[DFT (PBE)] tetragonal CsTa2CP2 (P4/mmm): energy of formation = -0.3 eV per atom
[r2SCAN meta-GGA] hexagonal K2ZrO3 (potassium zirconate) (P63/mcm), (11-22) slab: ionization potential = 4.6 eV
[r2SCAN meta-GGA] monoclinic NaNbB2O6 (P21): density = 3.07 g/cm³, cohesive energy = 6.34 eV/atom
[r2SCAN meta-GGA] rhombohedral Er2Ni2I (R-3m): mean surface energy of the equilibrium shape = 0.58 J/m², share of the equilibrium shape on its main form of face = 60 %, flatness of the equilibrium shape = 3.31, elongation of the equilibrium shape = 1, formation energy of a 5 nm particle = -0.598 eV per atom